Computed values

Compound & Case & Functional & Remark & Result \\
\hline
Si(111) covered by 1 ML H (one per top Si atom) & etch step (*Si)SiH2(OH) → *Si(OH) + SiH2(g) (SiH2 leaving), periodic surface cell, 1.15 nm² in area & r2SCAN+rVV10 & the saddle covers only part of the step & zero-point vibrational energy correction to the activation barrier -0.05 eV \\
otherwise H-covered Si(001)-2×1 with rebonded SB steps & reaction Si2H6(g) → SiH3* + SiH3* (dissociative adsorption) at two neighbouring rebonded atoms at a step's foot (bare Ge and bare Ge), 4.73 nm² cell & r2SCAN+rVV10 & - & ΔE$_{ZPE}$ of the intrinsic activation barrier (adsorbed state → TS) 0.01 eV; zero-point energy correction to the transition-state energy relative to the separated reactants 0.01 eV; ΔZPE_ads before reaction 0.01 eV; difference in zero-point energy between the product and the separated reactants (product minus reactants) 0.04 eV \\
AlN(10$\bar{1}$0) with Al-NH$_{2}$ and N-H surface groups, one on each top Al and N atom & reaction N-AlMe(OiPr)* + H → N-Al(OiPr)(CH2)* + H2 (hydrogen abstraction by a radical; following N-H* + AlMe2(OiPr) → N-AlMe(OiPr)* + CH4; the grafted Al is bonded to one N and one NH2 of the surface), slab model with a 0.93 nm² lateral cell & r2SCAN+rVV10 & - & ΔE$_{ZPE}$ of the intrinsic activation barrier (adsorbed state → TS) -0.14 eV; zero-point energy correction to the transition-state energy relative to the separated reactants -0.05 eV; ΔZPE_ads before reaction 0.09 eV; zero-point correction to ΔE$_{rxn}$, from the separated reactants to the separated products -0.08 eV \\
otherwise H-covered 4H-SiC(0001) with bilayer steps & reaction H2O(g) → OH* + H* (dissociative adsorption; OH goes to the Si atom and H to the C atom) at an atom of a step's edge and a top atom bonded to it (bare C and bare Si), 2.62 nm² cell & r2SCAN+rVV10 & - & ΔE$_{ZPE}$ of the intrinsic activation barrier (adsorbed state → TS) -0.11 eV; zero-point energy correction to the transition-state energy relative to the separated reactants 0.02 eV; ΔZPE_ads before reaction 0.13 eV; difference in zero-point energy between the product and the separated reactants (product minus reactants) 0.11 eV \\
hydroxylated monoclinic ZrO$_{2}$($\bar{1}$11) with 4.5×10¹⁴ cm⁻² bridging OH groups & reaction O-HfCl3* + H2O → O-HfCl2(OH)* + HCl (co-reactant's ligand exchange; following O-H* + HfCl4 → O-HfCl3* + HCl; the grafted Hf is bonded to two O and one OH of the surface), slab model with a 1.33 nm² lateral cell & r2SCAN+rVV10 & the saddle covers only part of the step & ΔE$_{ZPE}$ of the intrinsic activation barrier (adsorbed state → TS) -0.05 eV; zero-point energy correction to the transition-state energy relative to the separated reactants 0.06 eV \\
bare Ir(111) & reaction HfCl4 → HfCl3* + Cl* (dissociative adsorption), 1.02 nm² cell & r2SCAN+rVV10 & the saddle may be that of another motion & ΔE$_{ZPE}$ of the intrinsic activation barrier (adsorbed state → TS) -0.02 eV; zero-point energy correction to the transition-state energy relative to the separated reactants 0.01 eV \\
bare (100) surface of MgO & etch step *Mg + *OH + HBr(g) → *Mg-Br + H2O(g) (HBr turning OH into H2O; once the site has reacted with 1 HBr), simulation box with 1.41 nm² in-plane area & r2SCAN+rVV10 & - & vibrational zero-point correction to ΔE‡ with respect to the pre-reaction adsorption complex -0.05 eV; ZPE correction to the transition-state energy relative to the separated reactants -0.03 eV; ZPE correction to E$_{ads}$ (before reaction) 0.02 eV; change in zero-point energy from isolated reactants to isolated products 0.07 eV \\
2×1 reconstruction of the clean Ge(001) surface & reaction AsH2C(CH3)3(g) → AsHC(CH3)3* + H* (dissociative adsorption) at neighbouring atoms of two dimers in one row (bare Ge and bare Ge), slab model with a 2.56 nm² lateral cell & r2SCAN+rVV10 & - & ΔE$_{ZPE}$ of the intrinsic activation barrier (adsorbed state → TS) -0.11 eV; zero-point energy correction to the transition-state energy relative to the separated reactants -0.08 eV; ΔZPE_ads before reaction 0.02 eV; difference in zero-point energy between the product and the separated reactants (product minus reactants) 0.00 eV \\
β-Si3N4(0001) with 6.0 NH2 and 6.0 NH per nm² & etch step (*N)2(*NH)SiF + PF5(g) → (*N)2SiF2···*NH(PF4) (PF5 adding across the Si-N back bond (to *NH)), 1.50 nm² cell & r2SCAN+rVV10 & other bonds change too; the saddle covers only a later part of the step & vibrational zero-point correction to ΔE‡ with respect to the pre-reaction adsorption complex -0.03 eV; ZPE correction to the transition-state energy relative to the separated reactants -0.01 eV \\
clean (10$\bar{1}$0) face of InN & reaction SiH4(g) → SiH3* + H* (dissociative adsorption; SiH3 goes to the N atom and H to the In atom) at two bonded surface atoms (bare In and bare N), slab model with a 1.61 nm² lateral cell & r2SCAN+rVV10 & - & ΔE$_{ZPE}$ of the intrinsic activation barrier (adsorbed state → TS) 0.00 eV; zero-point energy correction to the transition-state energy relative to the separated reactants 0.04 eV; ΔZPE_ads before reaction 0.04 eV; difference in zero-point energy between the product and the separated reactants (product minus reactants) 0.03 eV \\
bare Mo(110) & reaction aniline → NHPh* + H* (dissociative adsorption), 1.12 nm² cell & r2SCAN+rVV10 & - & ΔE$_{ZPE}$ of the intrinsic activation barrier (adsorbed state → TS) -0.20 eV; zero-point energy correction to the transition-state energy relative to the separated reactants -0.27 eV; ΔZPE_ads before reaction -0.07 eV; difference in zero-point energy between the product and the separated reactants (product minus reactants) -0.21 eV \\
fluorinated (0001)-oriented alpha-phase Al$_{2}$O$_{3}$, fluorine areal density 15.3×10¹⁴ cm⁻² & ligand transfer F* + Si(CH3)3(NMe2) → NMe2* + SiF(CH3)3, which hands NMe2 to a top Al atom (originally bonded to 3 O and 3 F), periodic surface cell, 1.37 nm² in area & r2SCAN+rVV10 & - & change in zero-point energy from the adsorbed state to the transition state -0.03 eV; zero-point energy correction to the transition-state energy, relative to the separated reactants -0.03 eV; zero-point energy correction to the pre-reaction adsorption energy 0 eV \\
clean (10$\bar{1}$0) face of AlN & reaction Ge (adatom) + Al (top layer) → Ge (top layer) + Al (adatom) (an adatom's exchange into the top layer), slab model with a 1.23 nm² lateral cell & r2SCAN+rVV10 & - & ZPVE correction to the activation barrier -0.04 eV; zero-point energy correction to the reaction energy -0.03 eV \\
otherwise clean Si(001)-2×1 with one P atom in the nearest top site of the same kind that isn't bonded to the site & reaction H* + H* → H2(g) (recombinative desorption) at the two atoms of one dimer (Si-H and Si-H), slab model with a 2.36 nm² lateral cell & r2SCAN+rVV10 & - & ZPVE correction to the activation barrier -0.10 eV; ZPE(separated products) − ZPE(initial state) -0.16 eV \\
H-covered InP(001)-2×2 & reaction Zn(CH3)2(g) + H* → ZnCH3* + CH4(g) (exchange with a surface group; the molecule's C atom bonds to the surface group's H atom, and the rest of the molecule stays on the surface) at a surface P atom, one H on each dimer, 1.39 nm² cell & r2SCAN+rVV10 & - & ΔE$_{ZPE}$ of the intrinsic activation barrier (adsorbed state → TS) -0.07 eV; zero-point energy correction to the transition-state energy relative to the separated reactants -0.05 eV; ΔZPE_ads before reaction 0.02 eV; zero-point correction to ΔE$_{rxn}$, from the separated reactants to the separated products 0.07 eV \\
(101)-oriented α-cristobalite SiO$_{2}$ with 4.9 single surface silanol groups per square nanometer & etch step (*NH)(*O)2SiF + HF(g) + HF(g) → (*NH)(*O)SiF2 + *OH + HF(g) (HF breaking the Si-O back bond, with a second HF as the proton's relay; NH in place of one of the site's O neighbours), simulation box with 1.63 nm² in-plane area & r2SCAN+rVV10 & - & vibrational zero-point correction to ΔE‡ with respect to the pre-reaction adsorption complex 0.00 eV; ZPE correction to the transition-state energy relative to the separated reactants 0.16 eV; change in zero-point energy on co-adsorption of the two molecules before they react 0.17 eV; change in zero-point energy from isolated reactants to isolated products 0.09 eV \\
bare hexagonal La2O3(0001) & reaction HfCl4 → HfCl3* + Cl* (dissociative adsorption), 1.20 nm² cell & r2SCAN+rVV10 & the saddle may be that of another motion & ΔE$_{ZPE}$ of the intrinsic activation barrier (adsorbed state → TS) 0.00 eV; zero-point energy correction to the transition-state energy relative to the separated reactants 0.05 eV \\
(001)-oriented tetragonal SrTiO$_{3}$ with a clean SrO-terminated surface & etch step CH2F2(g) → CH2F (on 1 O and 1 Sr) + F (on 2 Sr) (CH2F2 breaking its C-F bond), periodic surface cell, 1.21 nm² in area & r2SCAN+rVV10 & - & change in zero-point energy from the adsorbed state to the transition state -0.07 eV; zero-point energy correction to the transition-state energy, relative to the separated reactants -0.04 eV; zero-point energy correction to the pre-reaction adsorption energy 0.03 eV; reaction ZPE change, ΔZPE_rxn (product minus separated reactants) 0.01 eV \\
hydroxylated rutile-SnO$_{2}$(110) carrying 4.7 terminal OH nm⁻² and 4.7 bridging OH nm⁻² & reaction O-H* + O-InMe2* → (O)2InMe* + CH4 (later ligand exchange; following O-H* + InMe3 → O-InMe2* + CH4; the grafted In is bonded to one O and one OH of the surface), slab model with a 1.29 nm² lateral cell & r2SCAN+rVV10 & sensitive to the slab's thickness & ZPVE correction to the activation barrier -0.16 eV; ZPE(separated products) − ZPE(initial state) -0.09 eV \\
Au(111) surface, no adsorbates or surface termination groups & reaction MoCl5 → MoCl4* + Cl* (dissociative adsorption), slab model with a 1.16 nm² lateral cell & r2SCAN+rVV10 & - & ΔE$_{ZPE}$ of the intrinsic activation barrier (adsorbed state → TS) 0.00 eV; zero-point energy correction to the transition-state energy relative to the separated reactants -0.01 eV; ΔZPE_ads before reaction -0.01 eV; difference in zero-point energy between the product and the separated reactants (product minus reactants) -0.01 eV \\
hydroxylated β-Ga$_{2}$O$_{3}$(010) with 5.8 terminal and 5.8 bridging OH/nm² & reaction O-H* + ZrCl4 → O-ZrCl3* + HCl (first ligand exchange), slab model with a 1.37 nm² lateral cell & r2SCAN+rVV10 & other bonds change too & ΔE$_{ZPE}$ of the intrinsic activation barrier (adsorbed state → TS) -0.10 eV; zero-point energy correction to the transition-state energy relative to the separated reactants -0.07 eV; zero-point correction to ΔE$_{rxn}$, from the separated reactants to the separated products -0.10 eV \\
fluorinated wurtzite ZnO(10-10), with 11.9 F per nm² & ligand transfer F* + SOCl2 → Cl* + SOFCl, which hands Cl to a top Zn atom (originally bonded to 4 F and 1 O), 1.34 nm² cell & r2SCAN+rVV10 & the surface is metastable, as it has a lower form & change in zero-point energy from the adsorbed state to the transition state -0.02 eV; zero-point energy correction to the transition-state energy, relative to the separated reactants 0.01 eV; zero-point energy correction to the pre-reaction adsorption energy 0.03 eV \\
bare Ru(0001) & reaction SiH3(NiPr2) → SiH3* + NiPr2* (dissociative adsorption), 1.01 nm² cell & r2SCAN+rVV10 & other bonds change too & ZPE correction to the activation barrier, measured from the start of the path -0.04 eV; zero-point energy correction to the transition-state energy relative to the separated reactants -0.18 eV; difference in zero-point energy between the product and the separated reactants (product minus reactants) -0.15 eV \\
otherwise clean Si(001)-2×1 with one Ga atom in the nearest top site of the same kind that isn't bonded to the site & reaction Cl* + H* → HCl(g) (recombinative desorption) at neighbouring atoms of two dimers in one row (Si-Cl and Si-H), slab model with a 2.36 nm² lateral cell & r2SCAN+rVV10 & the saddle may be that of another motion & ZPVE correction to the activation barrier -0.06 eV \\
Nb(110) with 3.3 Br per nm² on its terrace & etch step *NbBr2 + *Br → NbBr3(g) (the Nb is an adatom, and takes Br from the terrace), 1.23 nm² cell & r2SCAN+rVV10 & - & zero-point vibrational energy correction to the activation barrier -0.02 eV \\
H-covered GaN(000-1) & reaction H(g) + H* → H2(g) (abstraction by a radical) at a surface N atom, H on three top atoms in four, 1.05 nm² cell & r2SCAN+rVV10 & - & ΔE$_{ZPE}$ of the intrinsic activation barrier (adsorbed state → TS) -0.07 eV; zero-point energy correction to the transition-state energy relative to the separated reactants -0.05 eV; ΔZPE_ads before reaction 0.02 eV; zero-point correction to ΔE$_{rxn}$, from the separated reactants to the separated products -0.05 eV \\
hydroxylated monoclinic HfO2(-111), with 2.3 terminal OH, 2.3 bridging OH and 2.3 H2O per nm² & etch step *Hf + *OH + HF(g) + HF(g) → *Hf-F + HF(g) + H2O(g) (HF turning OH into H2O, with a second HF as the proton's relay), 1.31 nm² cell & r2SCAN+rVV10 & the saddle covers only a later part of the step & ZPE correction to the activation energy (from the start of the reaction path) 0.00 eV; zero-point energy correction to the transition-state energy, relative to the separated reactants 0.18 eV \\